SiMe2(OMe)2 adsorbed on bare Cu(111), not dissociated, surface concentration 1.14E14 cm-2 / r²SCAN+rVV10 / shortest interfacial O-Cu bond, adsorbate O to substrate Cu 2.31 angstrom / largest Δd(C-O) on adsorption 0.017 angstrom / largest Δd(Si-O) on adsorption 0.012 angstrom